DFT results

ZnO (space group P3m1), Cd substituting for Zn (site 4 of 5), 1 in 15
functional: r2SCAN
energy of substitution: 1.11 eV

In4Ga2AlP7 (space group R3m), Mg on the In site (Mg_In) (site 3 of 4), 1 of 12 replaced
functional: HSE06
energy of substitution: 0.53 eV

Sc4InC2S (space group P-6m2), Si on the In site (Si_In), 1 of 4 replaced
functional: MACE-MPA-0 (machine-learned potential)
energy of substitution: 0.58 eV

ordered Mg1.5Cd0.5SnO4 (space group Imm2), N on the O site (N_O) (next to 1 Cd, 2 Mg and 1 Sn), 1 of 16 replaced
functional: PBEsol
energy of substitution: 5.22 eV

TaW3S2Se6 (space group P-6m2), Sb on the Se site (Sb_Se) (site 1 of 3), 1 of 18 replaced
functional: SCAN+rVV10
remark: doubtful: it includes the strain energy of another functional's geometry
energy of substitution: 1.99 eV

ordered Hf0.5Zr0.5Zn2 (space group F-43m), Ti on the Hf site (Ti_Hf), 1 of 4 replaced
functional: r2SCAN
remark: doubtful
energy of substitution: -1.05 eV

Ra2ScSbO6 (space group Fm-3m), Ti on the Sc site (Ti_Sc), 1 of 4 replaced
functional: HSE06
remark: doubtful: it includes the strain energy of another functional's geometry
energy of substitution: 3.19 eV

zinc-blende magnesium selenide, Ti on the Mg site (Ti_Mg), 1 of 27 replaced
functional: PBEsol
energy of substitution: 1.89 eV

thortveitite-type scandium pyrogermanate, Ru on the Ge site (Ru_Ge), 1 of 6 replaced
functional: SevenNet-l3i5 (machine-learned potential)
energy of substitution: 3.93 eV

L12 FePd3, Sc on the Pd site (Sc_Pd), 1 of 24 replaced
functional: r2SCAN
remark: doubtful: it includes the strain energy of another functional's geometry
energy of substitution: -1.61 eV

PbNbF6 (space group Fm-3m), Bi substituting for Nb, 1 in 4
functional: PBEsol
energy of substitution: 1.25 eV

ordered Si0.5Ge0.25Sn0.25 (space group Pmm2), Bi on the Sn site (Bi_Sn) (next to 2 Ge and 2 Sn), 1 of 8 replaced
functional: PBEsol
energy of substitution: 0.77 eV

TiNb4WC4 (space group P-1), Mg on the Ti site (Mg_Ti), 1 of 4 replaced
functional: r2SCAN
energy of substitution: 2.78 eV

HfGeO4 (space group C2/c), Pb substituting for Hf, 1 in 4
functional: HSE06
energy of substitution: 9.49 eV

fluorite-type platinum dialuminide, Bi on the Pt site (Bi_Pt), 1 of 16 replaced
functional: LDA
remark: doubtful: it includes the strain energy of another functional's geometry
energy of substitution: 3.08 eV

PtPd4Ni4 (space group I4/mmm), Au on the Ni site (Au_Ni), 1 of 12 replaced
functional: TM
remark: doubtful: it includes the strain energy of another functional's geometry
energy of substitution: 0.30 eV

monoclinic O3 Sr1 Tc1 (space group C2/m), Ga on the Tc site, on 1 of 6 sublattice sites
functional: TM
remark: doubtful: it includes the strain energy of another functional's geometry
energy of substitution: 1.47 eV

LaAu6Si2 (space group P4/mmm), Ga on the Si site (Ga_Si), 1 of 8 replaced
functional: PBEsol
energy of substitution: -0.01 eV

Mn2FeAl3 (space group P4/mmm), Pb on the Al site (Pb_Al) (13-fold site), 1 of 12 replaced
functional: HSE06
remark: doubtful: it includes the strain energy of another functional's geometry
energy of substitution: 2.38 eV

Mg2CuInS4 (space group I-42m), Bi substituting for S, 1 in 16
functional: HSE06
remark: doubtful: it includes the strain energy of another functional's geometry
energy of substitution: 3.63 eV

hexagonal close-packed titanium, Zn on a lattice site (Zn_Ti), 1 of 36 replaced
functional: PET-OMat-S (machine-learned potential)
energy of substitution: -0.25 eV

ilmenite-type calcium tin oxide, Bi on the Ca site (Bi_Ca), 1 of 8 replaced
functional: AM05
remark: doubtful: it includes the strain energy of another functional's geometry
energy of substitution: 5.89 eV

Co2AlSi2 (space group P-3m1), Ir on the Al site (Ir_Al), 1 of 6 replaced
functional: HSE06
energy of substitution: 2.36 eV

Mg13Ag2 (space group P-1), Pb on the Ag site (Pb_Ag), 1 of 6 replaced
functional: mBEEF
remark: doubtful: it includes the strain energy of another functional's geometry
energy of substitution: 0.54 eV